First-principles data

Bi1 Zr8 (I4/mmm); r2SCAN meta-GGA; volume per atom: 23.4 Å³/atom
Pt2 Se3 Te1 (P2/m), two-dimensional crystal, 1-layer-thick film; rVV10; CBM depth below vacuum: 4.96 eV
Au1 Ni2 Pt1 Sc4 (R-3m), (11-20) surface, 9.1 Å thick film; GGA-PBEsol; γ_surf: 1.34 J/m²
In4 Pd5 Zr1 (P4/mmm), (110) surface, 9.4 Å thick film; GGA-PBEsol; γ_surf: 0.99 J/m²
Heusler HfPd2Sn (Fm-3m), (110) surface, 4.6 Å thick film; GGA-PBEsol; calculated band gap: 0.00 eV
Hf3Rh2CuGaAl2 (Amm2); PET-OMAD-S (machine-learned potential); B0: 142 GPa
Ag1 Hf1 In1 S3 (Cmcm), (110) surface, 7.0 Å thick film; HSE06 hybrid DFT; CBM depth below vacuum: 3.88 eV
TaRu3 (P63/mmc), (0001) surface, 4.3 Å film; GGA-PBEsol; average DOS within approximately ±0.2 eV of the Fermi level: 1.212 states/eV per atom
F6 Na1 Rb2 Ru1 (Fm-3m), (110) surface, 12.0 Å thick film; r2SCAN meta-GGA; ionization potential (IP): 4.33 eV
Al5 W2 (P4/mbm), neutral Al-on-W antisite, periodic cell with 42 atoms; mBEEF; average DOS within approximately ±0.4 eV of the Fermi level: 0.363 states/eV per atom
Al2 C1 In1 (P63/mmc), (10-10) surface, 13.5 Å thick film; GGA-PBEsol; work function φ: 3.64 eV
BaPdAuGe2 (Cmme), K substituting for Ba, 1 in 6; GGA-PBEsol; ΔE_sub: 1.86 eV
Bi2 O5 Sr2 (P21/m), Zr replacing Bi (site 1 of 2), 1 out of 8; r2SCAN meta-GGA; a-axis lattice constant: 7.305 Å; unit-cell edge length b: 6.154 Å; unit cell dimension c: 7.732 Å; average distance from the dopant site to its 3 nearest neighbors: 1.981 Å; volumetric strain based on volume per atom: -1.781 %
B1 Pd6 Zn2 (Fm-3m), (111) surface, 4.6 Å thick film; HSE06 hybrid DFT; calculated band gap: 0.00 eV
Au2 Cd1 Se4 Si1 (Pmn21); HSE06 hybrid DFT; calculated band gap: 1.73 eV
Ti4CrN5 (R-3m), O substituting for N (site 3 of 3), 6.67% O; GGA-PBEsol; average DOS within approximately ±0.4 eV of the Fermi level: 0.444 states/eV per atom; electron spin polarization in an energy window around EF: 4.75 %; total spin magnetic moment of the cell: 6.05 Bohr magnetons; maximum atom-resolved spin moment: 1.948 Bohr magnetons